Compound, System, Method, Remark, Result
acac ligand loss from Al(acac)* to give Al* + acac* on Ru(10-11), acac: acetylacetonate, RPBE//rev-vdW-DF2, "the barrier may be too low, as DFT didn't follow the whole path", activation barrier from the adsorbed reactant 1.50 eV
*CH3C(CH)(CH3)NH2 → *CH3C(C)(CH3)NH2 + *H over Mo(110), -, optB88-vdW//rev-vdW-DF2, the same calculation in rev-vdW-DF2 missed its lab check, activation barrier from the adsorbed reactant 0.46 eV
*CF2O → *CFO + *F over Rh(211), -, RPBE//rev-vdW-DF2, -, activation barrier from the adsorbed reactant 0.16 eV; energy of the transition state relative to the gas-phase reactant 0.12 eV
Si2H6* dissociation into SiH3SiH2* and H* on the Si-terminated (112) surface of tetragonal MoSi2 with 7.3 preadsorbed O atoms per nm², 1.24 nm² surface supercell, RPBE//rev-vdW-DF2, "the surface itself rearranges; the layer rearranges into a lower form than its reference; the layer has a lower arrangement that the search missed; counts from the reactant's rearranged layer; may include a further rebuilding of the surface; a lower path may have been missed; the reactant is unbound in this method, so this means little", activation barrier from the adsorbed reactant 0.50 eV
the reaction CHC(O)O* → CO2* + CH* on Ir(111), -, rev-vdW-DF2, this method missed its lab check, activation barrier from the adsorbed reactant 0.59 eV